Crystal & Symmetry & System & Functional & Remark & Result \\
\hline
AlAsGaSb & P3m1 & - & PBEsol & - & computed band-gap energy 0.25 eV \\
Heusler AlAu2Mn & - & - & PET-OMat-S (machine-learned potential) & - & lowest zone-centre optic mode frequency (negative when imaginary) 80.54 cm⁻¹ \\
CoFeNi & P3m1 & - & EAM (force field) & - & atomic volume 11.2 A^3/atom \\
Ge2O6PbSr & P4/mmm & - & PBE+D3(BJ) & without LO-TO splitting & maximum zone-center phonon frequency (no LO-TO splitting) 634 cm⁻¹ \\
Nb3O8Zr & Cmmm & - & LDA & - & lowest zone-centre optic mode frequency (negative when imaginary) -84.10 cm⁻¹ \\
VOCl & - & sheet, +1% biaxial strain in its plane & r²SCAN & - & net magnetization 0.67 μ_B/atom \\
GeSn2S3Se3 & Cm & on the lattice of ZrSn2S3Se3 & r2SCAN+rVV10 & - & me* 0.42 m_e \\
AgB2H8Na & P3m1 & - & PBEsol & - & me* 0.66 m_e \\